CoSi<sub>2</sub> [Fm-3m, cubic], γ-line for a rigid shift of 1/2[1-10] on the (111) plane, slip between atomic layers separated by 1.53 Å / RPBE on r²SCAN geometries (remark: not checked against measurements) / unstable stacking-fault energy, relaxed only along the normal: 1605 mJ/m²
Pt [Fm-3m, cubic], γ-line for a rigid shift of 1/2[1-10] on the (110) plane / PBEsol on r²SCAN geometries (remark: not checked against measurements) / unstable stacking-fault energy, relaxed only along the normal: 697 mJ/m²